| compound | space group | case | theory | result |
|---|---|---|---|---|
| ScK2SbTe2S2 | P2/m | - | optB86b-vdW | ΔE_f -1.07 eV/atom |
| dizirconium carbide (Zr2C) | P-3m1 | lattice parameters set to Ta2C values | PBEsol | resistivity ρ at 300 K 21.4 μΩ·cm |